hydroxylated α-Al2O3(0001) slab bearing 15.3 bridging OH per square nanometer of surface, band of the bend of OH bonded to two Al (the highest in wavenumber of 4 such; 6 modes per cell) at the reacting site before the step O-H* + O-MoF5* → (O)2MoF4* + HF (earlier: MoF6 binds at O-H and loses F as HF), A_cell = 1.4 nm² | r²SCAN+rVV10 (remark: such values missed their lab check in r2SCAN+rVV10) | harmonic vibrational frequency (intensity-weighted average) 949 cm⁻¹ | harmonic band position after H → D exchange 723 cm⁻¹